When Pd8Al2Ge [Immm] is calculated with DFT-r2SCAN, the states at the Fermi level is 0.36 per eV per atom.
When the strontium silver vanadium telluride SrAgVTe$_3$ [No. 11] is calculated with r2SCAN+rVV10, the states at the Fermi level is 0.55 per eV per atom.
We ran DFT-r2SCAN on ScRuIn intermetallic [No. 63] and found that its states at the Fermi level is 0.20 per eV per atom.
When the gadolinium iron silicide GdFe$_2$Si$_2$ [No. 139] is calculated with DFT-r2SCAN, the states at the Fermi level is 0.27 per eV per atom.
We ran DFT-r2SCAN on the tantalum vanadium carbide Ta$_2$VC$_2$ [No. 166] and found that its states at the Fermi level is 0.32 per eV per atom.
When Rh$_3$Ir$_2$Pt$_4$ intermetallic [No. 12] is calculated with DFT-r2SCAN, the states at the Fermi level is 1.46 per eV per atom.
We ran DFT-r2SCAN on CaAgAl6 [P4/mmm] and found that its states at the Fermi level is 0.17 per eV per atom.
When the titanium niobium sulfide Ti$_4$NbS$_8$ [No. 166] is calculated with DFT-r2SCAN, the states at the Fermi level is 0.49 per eV per atom.
We ran DFT-r2SCAN on Mg3Ag2Zn3 [Pmmm] and found that its states at the Fermi level is 0.24 per eV per atom.
We ran DFT-r2SCAN on the lanthanum ruthenium arsenide LaRuAs$_2$ [No. 139] and found that its states at the Fermi level is 0.33 per eV per atom.
We ran DFT-r2SCAN on Hf2WAu [P4/mmm] and found that its states at the Fermi level is 0.74 per eV per atom.
When the palladium copper antimonide Pd$_3$CuSb [No. 11] is calculated with DFT-r2SCAN, the states at the Fermi level is 0.28 per eV per atom.
We ran DFT-r2SCAN on the strontium manganese platinum silicide Sr$_2$MnPt$_3$Si$_4$ [No. 115] and found that its states at the Fermi level is 0.39 per eV per atom.
We ran DFT-r2SCAN on Y$_5$Mg$_4$Pd intermetallic [No. 123] and found that its states at the Fermi level is 0.74 per eV per atom.
We ran DFT-r2SCAN on niobium indium carbide [No. 166] and found that its states at the Fermi level is 0.45 per eV per atom.
We ran DFT-r2SCAN on ZrGeSi [Cmcm] and found that its states at the Fermi level is 0.20 per eV per atom.
When the magnesium iridium zinc silicide MgIrZnSi [No. 187] is calculated with DFT-r2SCAN, the states at the Fermi level is 0.16 per eV per atom.
When GdV2Al20 [Fd-3m] is calculated with DFT-r2SCAN, the states at the Fermi level is 0.33 per eV per atom.
We ran r2SCAN+rVV10 on the actinium iridium sulfide Ac$_4$Ir$_2$S [No. 166] and found that its states at the Fermi level is 0.15 per eV per atom.
When Ni2IrSb [P4/mmm] is calculated with DFT-r2SCAN, the states at the Fermi level is 0.49 per eV per atom.
We ran DFT-r2SCAN on NbVW intermetallic [No. 74] and found that its states at the Fermi level is 0.45 per eV per atom.
When the actinium gallium silicide Ac$_2$GaSi [No. 11] is calculated with DFT-r2SCAN, the states at the Fermi level is 0.44 per eV per atom.
When Gd$_2$Ni$_2$In intermetallic [No. 65] is calculated with DFT-r2SCAN, the states at the Fermi level is 0.60 per eV per atom.
When Mg$_2$Rh$_2$Al intermetallic [No. 127] is calculated with DFT-r2SCAN, the states at the Fermi level is 0.23 per eV per atom.
When MnPt$_4$ intermetallic [No. 87] is calculated with DFT-r2SCAN, the states at the Fermi level is 1.09 per eV per atom.
We ran r2SCAN+rVV10 on La$_6$SbAs$_5$ [No. 12] and found that its states at the Fermi level is 0.029 per eV per atom.
We ran DFT-r2SCAN on the niobium beryllium germanide Nb$_2$BeGe [No. 11] and found that its states at the Fermi level is 0.22 per eV per atom.
We ran DFT-r2SCAN on AuNpN [P4/nmm] and found that its states at the Fermi level is 0.43 per eV per atom.
When Ca$_2$Ni$_4$Ge$_3$Sb [No. 115] is calculated with DFT-r2SCAN, the states at the Fermi level is 0.50 per eV per atom.
We ran DFT-r2SCAN on the zinc manganese nitride ZnMn$_4$N$_3$ [No. 194] and found that its states at the Fermi level is 0.30 per eV per atom.
When RbAu$_4$Ga$_4$ intermetallic [No. 87] is calculated with DFT-r2SCAN, the states at the Fermi level is 0.17 per eV per atom.
When Ra3AlO5 [I4/mcm] is calculated with DFT-r2SCAN, the states at the Fermi level is 0.48 per eV per atom.